Computed values

r2SCAN gives CoNi3GeSi3 (space group Pm) an electronic density of states near the Fermi level (within about 0.4 eV) of 0.282 states/eV per atom.

WC gives neutral antisite S on the Ta sublattice in trigonal MoTaS2Se2 (space group P3m1) (supercell size: 24 atoms) an electronic density of states near the Fermi level (within about 0.4 eV) of 0.156 states/eV per atom.

r2SCAN predicts that trigonal GaBSb2 (space group P3m1) has an electronic density of states near the Fermi level (within about 0.4 eV) of 0.079 states/eV per atom.

PW91 gives hexagonal VSe (space group P63/mmc) (remark: not the ground state) an electronic density of states near the Fermi level (within about 0.4 eV) of 1.040 states/eV per atom, a degree of spin polarisation around EF of 41.93 % and a largest on-site spin moment of 1.767 μB.